DFT results

* Al on Zr's site in a stack of orthorhombic Hf0.5Zr0.5O2 between W(001) electrodes with 6.0 more O per nm², host: orthorhombic Hf₀.₅Zr₀.₅O₂, site coordination: 7 O, separation from the outer electrode plane at interface 1: 3.1 Å, density: 7.5×10¹³ cm⁻²: LAK (remark: one site in one model; only its sign was checked against measurements) change in electron barrier height, ΔΦB,n (positive = higher EWF) -0.06 eV
* the reaction CF2O* → CF2* + O* on Rh(211): rev-vdW-DF2 (remark: this method missed its lab check) ETS − EIS, with the adsorbed reactant as initial state 0.87 eV, transition-state energy relative to the gas-phase reactant 0.00 eV
* amorphous SiO₂ with 4.1 OH/nm², bis(ethylcyclopentadienyl)ruthenium adsorbed on a full inhibitor layer of 2,2,6,6-tetramethyl-3,5-heptanedione (enol) (bound by Hthd + OH* → C11H19O2* + H2O; 1.4 per nm²), less one molecule per cell,, 10 Pa gas pressure, 1.45 nm² cell: transition-state theory on optB88-vdW//r2SCAN+rVV10 (remark: not checked against measurements; one patch of a glass that a learned potential made; the slab has a lower form; with estimated vibrations) common logarithm of the fraction of sites occupied by the intact molecule at equilibrium at 250 °C, disregarding reactions -2.0
* a shorted capacitor of wurtzite GaN (0001) between Hf(0001) electrodes, 8 cation planes thick, hcp Hf strained to fit the film, single domain, at the interface that the polarization points toward: r2SCAN+rVV10 (remark: not checked against measurements; an interface reacted; the film reconstructed here) d(outermost film cations–first electrode plane) 2.23 Å, buckling of the first electrode layer 0.00 Å, net charge of the nearer electrode half by Bader partitioning, normalised to interface area 28.11 e/nm², average net charge on the film's outermost nitrogen atoms from Bader analysis -1.92 e, max. height of film N above the film's terminating cation layer 3.48 Å
* amorphous multicomponent oxide with In, Ga and Zn cations in a mole ratio of 1:4:1, Ga atom (bonded to 4 O; 3.36 Å from the defect) at interstitial H (charge -1; as H on metal; nearest metals Ga at 1.6 Å, Ga at 2.5 Å, In at 2.7 Å, Ga at 2.9 Å and Ga at 3.4 Å): LAK on r2SCAN geometries (remark: such values missed their lab check; a learned potential made the glass; usually not the lowest form at this charge) ⁷¹Ga quadrupolar coupling constant C_Q -14.4 MHz
* γ-InSe (R3m), interstitial Mo: HSE06 (remark: a lower state may be missing; this method missed its lab check on levels) emission linewidth at 300 K for hole capture by the +1 charge state 0.23 eV
* bare (0001) face of ruthenium, full inhibitor layer of methanethiol (bound by MeSH → CH3S* + ½ H2), grafting density 6.3 molecules/nm², 1.57 nm² simulation cell: r2SCAN+rVV10 (remark: this method missed its lab check on layers' densities and losses) average ΔE of reaction per molecule -2.10 eV, reaction energy of putting back the most weakly held molecule -1.60 eV
* indium-doped wurtzite GaN (16.7% of cation sites), zero stress, one Ga₄₀In₈N₄₈ special quasirandom structure (SQS), single-domain: PBEsol (remark: not checked against measurements) piezoelectric stress constant e33 0.84 C m⁻², piezoelectric stress constant e31 -0.46 C m⁻², piezoelectric stress constant e15 -0.32 C m⁻², clamped-film piezoelectric coefficient e31,f -0.69 C m⁻²
* amorphous multicomponent oxide with In, Ga and Zn cations in a mole ratio of 10:1:1, In atom (neighbours O at 2.05, 2.09 and 2.09 Å; H at 1.85 and 2.01 Å; nearest metal In at 3.36 Å; 1.66 Å from the defect) at an O vacancy holding two H (charge 0; as two H on metals; the missing O was bonded to 3 In; nearest metals In at 1.7 Å, In at 2.3 Å, In at 2.3 Å, In at 3.1 Å and In at 3.6 Å): LAK ΔSCF on r2SCAN geometries (remark: not checked against measurements; a learned potential made the glass) ΔBE(In 3d) relative to the In mean in the defect-free film 0.25 eV
* gas-phase RhCl₃ + SiCl₃ abstraction product complex before separation into RhCl₂ and SiCl₄, spin doublet: ωB97X-D3(BJ) internuclear distance R(Rh–Cl) of the additional bond between the two reactant fragments 2.52 Å, bond order (Mayer) of the additional Rh···Cl bonding interaction between the reactants 0.33, internuclear distance R(Rh–Si) of the additional bond between the two reactant fragments 2.61 Å, bond order (Mayer) of the additional Rh···Si bonding interaction between the reactants 0.30, q_Hirshfeld (first reactant fragment) -0.26 e, integrated spin density on the atoms of reactant 1 0.97
* Si–N scission reaction between F⁻ and a water-solvated silicon nitride cluster (Si(NH₂)₂(OH)-N(SiH₃)₂), with 3 extra explicit water molecules and 1 M etchant, via an associative route: r2SCAN-D4/SMD//B3LYP-D4 (remark: this method missed its lab check) ΔG(separated reactants → reactant complex) at 25 °C 7.8 kJ mol⁻¹, relative Gibbs energy of TS1 (Si-F formation, 25 °C, separated reactants taken as zero) 42.9 kJ mol⁻¹, free energy ΔG of the reaction intermediate referenced to infinitely separated reactants (adduct, 25 °C) 27.8 kJ mol⁻¹, relative free energy of TS2 at 25 °C (Si-N cleavage, separated reactants taken as zero) 74.4 kJ mol⁻¹, relative Gibbs energy of the post-reaction complex (25 °C, separated reactants as zero) -0.2 kJ mol⁻¹
* the gas-phase reaction Ir(EtCp)(CO)2 → Ir(EtCp)(CO) + CO: a collision-limit estimate on ωB97M-V//PBE0-D3(BJ) (remark: not checked against measurements; a ground state's spin is unsure) log10 of the upper-bound first-order rate constant (s⁻¹) in the high-pressure limit at 200 °C -11.1, log10 of the upper-bound first-order rate constant (s⁻¹) in the high-pressure limit at 300 °C -5.9, log10 of the upper-bound first-order rate constant (s⁻¹) in the high-pressure limit at 400 °C -2.3
* D022 Al3Ti(112) / 7.3 F atoms per nm² / D022 Al3Ti(112) junction, bottom to top, close-packed rows parallel, leads twinned: r²SCAN (remark: this method missed its lab check; an idealized interface; a lower structure may exist) W_sep,min 1.38 J m⁻²
* initially bare Ge(100), with buckled dimers (p(2×2)), after adsorbing 0.8 HF per nm², reaction HF(g) → HF(surface, split or whole), 1.28 nm² cell: rev-vdW-DF2//r2SCAN+rVV10 (remark: r2SCAN+rVV10 missed its lab check on metals) coverage-averaged reaction energy, 0 → this coverage -1.27 eV
* amorphous InGaZnO₄, O atom (neighbours Zn at 2.07 Å (which has 4 O), In at 2.10 Å (5 O), In at 2.18 Å (5 O), In at 2.32 Å (4 O); 2.56 Å from the defect) at an O vacancy (charge +1; the missing O was bonded to 2 In, 1 Ga and 1 Zn; nearest metals Zn at 2.2 Å, In at 2.3 Å, In at 2.3 Å, Ga at 2.5 Å and Zn at 3.3 Å): LAK on r2SCAN geometries (remark: not checked against measurements; a learned potential made the glass; the structure isn't a minimum in HSE06; it may ionize in a larger cell; this form is never the stable one in HSE06) oxygen-17 isotropic hyperfine coupling (HFC) -94.0 MHz, principal ¹⁷O HFCC (smallest in magnitude) -83.0 MHz, ¹⁷O HFC tensor principal value of intermediate magnitude -84.0 MHz, largest-magnitude principal component of the oxygen-17 hyperfine interaction -114 MHz
* the gas-phase dissociative electron attachment e⁻ + ZnH(NMe2) → ZnH + NMe2⁻: r2SCAN-D4//ωB97X-D3(BJ) (remark: not checked against measurements) thermodynamic threshold energy at 0 K 2.34 eV
* fluorinated α-Al2O3(0001), with 5.1 terminal F and 5.1 bridging F per nm², etch step *AlF2 + HF(g) → *AlF2-F + H (on 1 O) (HF splitting its H-F bond), computational cell spanning 1.37 nm² in the surface plane: RPBE//r2SCAN+rVV10 (remark: not checked against measurements; a higher saddle may lie on the way) E_act (adsorbed reactants → TS) 0.57 eV, energy of the transition state with respect to the infinitely separated reactants 0.32 eV
* gas-phase reaction La(OMe)3 + H2O → La(OH)(OMe)2 + MeOH: CCSD(T)//PBE0-D3(BJ) (remark: not checked against measurements; the saddle lies below the separated products; the reactants first form a complex; the barrier from the reactants' complex may be much higher) Δ‡H (one step, 298 K, from separated reactants) -65.4 kJ mol⁻¹
* model 2 of the SiO₂/Si₃N₄ interface, N atom (bonded to 3 Si at 1.70 to 1.84 Å; 1.7 Å from the defect's centre; 1.3 Å into the amorphous Si3N4 from the interface) at a Si dangling bond (backed by three N) (charge +1; 2.5 Å into the amorphous Si3N4 from the interface) in a stack: PBEsol ΔSCF on HSE06 geometries (remark: atoms' shifts narrowly missed their lab check; one small model of the interface) N 1s binding energy shift relative to the average inside the defect-free amorphous Si₃N₄ 1.58 eV, ΔE_init(N 1s) relative to the mean binding energy inside defect-free a-Si₃N₄ 1.76 eV, final-state relaxation component of the nitrogen 1s photoemission shift from the average line inside the amorphous Si₃N₄ before the defect is introduced -0.18 eV
* first transition state (TS1) along the pathway by which H₂SO₄ breaks the Si–O bond of Si(OH)₂F-OSi(OH)₃ (a cluster representing SiO₂) in water, 3 further explicit waters, etchant at 1 mol/L, its parts already together, associative path; at this point: Si-O forms and H transfer: B3LYP-D4/C-PCM Si–O distance to the leaving group 1.650 Å, magnitude of the imaginary wavenumber 706 cm^-1, r(Si–O, forming) 1.986 Å, angle between the forming bond and the leaving-group bond 85 deg
* L12 Mg3In (Pm-3m): r2SCAN + Boltzmann transport (remark: this method missed its lab check) electron-phonon resistivity ρe-ph at T = 295 K 6.12 μΩ·cm, electron-phonon resistivity ρe-ph at T = 373 K 7.84 μΩ·cm, electron-phonon resistivity ρe-ph at T = 673 K 14.4 μΩ·cm
* MoH2(cyclo[CCHCHCHCH])Cp adsorbed on Si-terminated Mo5Si3(110): optB88-vdW//rev-vdW-DF2 (remark: the same calculation in rev-vdW-DF2 missed its lab check) formation energy referenced to solid Mo and gas-phase CH₄ and H₂ 9.87 eV
* gas-phase reaction Rh(C5Me5)(chd) + H2 → RhH(chd) + C5Me5H, chd: 1,3-cyclohexadiene: r2SCAN-D4//PBE0-D3(BJ) (remark: not checked against measurements; the saddle lies below the separated products; oxidative addition wasn't searched) Δ‡H (one step, 298 K, from separated reactants) 158.7 kJ mol⁻¹
* decomposition of HCOOH* to COOH* + H* over Mo(110) in the presence of coadsorbed cyclopentadienyl (Cp) at 2.3 nm⁻², 1.75 nm² of surface per periodic cell: r2SCAN+rVV10//rev-vdW-DF2 (remark: the same calculation in rev-vdW-DF2 missed its lab check on clean surfaces' barriers) ETS − EIS, with the adsorbed reactant as initial state 0.32 eV, reverse activation barrier from the separately adsorbed products 0.96 eV
* beta-Si3N4 (P63/m), Zr on Si's site: r2SCAN with HSE06 band edges (remark: such peaks were too low in GaN) photoluminescence peak energy for radiative recombination of a valence-band hole with the defect in charge state -1 3.54 eV
* amorphous multicomponent oxide with In, Ga and Zn cations in a mole ratio of 1:1:2, O atom (bonded to 1 In, 1 Ga and 2 Zn; 3.46 Å from the defect) at an O vacancy holding one H (charge +1; as H on metal; the missing O was bonded to 3 In and 1 Zn; nearest metals Zn at 1.9 Å, In at 2.2 Å, In at 2.3 Å, In at 2.7 Å and Zn at 3.6 Å): HSE06 on r2SCAN geometries (remark: such values missed their lab check; a learned potential made the glass; includes a lasting rearrangement of the glass) oxygen-17 quadrupolar coupling C_Q -1.86 MHz
* monoclinic ZrO₂, Vac_O center, O site, CN = 3 (Zr), d_avg = 2.09 Å, M = 0 μB (q = +2), 1 μB (q = +1): r²SCAN (remark: from an extrapolated curve; such barriers missed their lab check, and real ones can be far lower) classical electron trapping barrier from configuration-coordinate potential energy curves, defect charge +2 before capture 0.02 eV
* breakdown of CHCHC already adsorbed on Hf/N-terminated HfN(100) into CHC* and CH*: r2SCAN+rVV10//rev-vdW-DF2 (remark: the same calculation in rev-vdW-DF2 missed its lab check; the program warned about an electronic state) ETS − EIS, with the adsorbed reactant as initial state 1.94 eV
* association equilibrium [TiOF₄]²⁻ + HF ⇄ [TiF₅(OH)]²⁻ in aqueous medium: ωB97M-V/C-PCM//B3LYP-D4 with no outer waters (remark: not checked against measurements, and ωB97M-V/SMD's mean absolute error on binding constants is 8.1 log units) logarithmic equilibrium constant log K at 25 °C 10.0
* gas-phase reaction ReCp(CO)2(py) → ReCp(CO)(py) + CO, py: pyridine: ωB97M(2)//PBE0-D3(BJ) (remark: not checked against measurements; a ground state's spin is unsure) bond dissociation enthalpy at 298 K 275.8 kJ mol⁻¹
* aqueous reaction H3PO4 + Ti(OH)3(OSi(OH)3) → Si(OH)3(OP(O)(OH)2) + Ti(OH)4, 1 molar in pure water, molecules treated as undissociated, explicit solvent omitted: PBE0-D3(BJ)/SMD//B3LYP-D4 (remark: checked against only a few measurements) ΔG_rxn at 25 °C 12.1 kJ mol⁻¹
* amorphous In-Ga-Zn oxide (In:Ga:Zn = 2:1:1), O atom (bonded to 1 In, 1 Ga and 1 Zn; 3.67 Å from the defect) at an O vacancy holding one H (charge +1; as H on metal; the missing O was bonded to 1 In, 1 Ga and 1 Zn; nearest metals Ga at 1.7 Å, Zn at 2.1 Å, In at 2.1 Å, In at 3.6 Å and In at 3.8 Å): r²SCAN (remark: such values missed their lab check; a learned potential made the glass) oxygen-17 quadrupolar coupling C_Q 4.07 MHz, quadrupole asymmetry parameter η 0.48